Within ωB97M-V//ωB97X-D3(BJ), electron-impact ion-pair formation from gas-phase IrH₂ giving IrH⁺ and H⁻ (remark: not checked against measurements) is found to have a thermochemical threshold energy at 0 K of 11.07 eV.
Within r2SCAN-D4//ωB97X-D3(BJ), the gas-phase dissociative electron attachment e⁻ + GaHBr2 → GaHBr⁻ + Br (remark: not checked against measurements) is found to have a thermochemical threshold energy at 0 K of 1.78 eV.